Crystal & Space group & Case & Method & Superconducting temperature by anisotropic Eliashberg theory in r2SCAN, with any correction for spin-orbit coupling [K] \\
\hline
Ti2Mo3 & I4/mmm & spin-orbit: if heavy & anisotropic Eliashberg theory in r2SCAN & 14.5 \\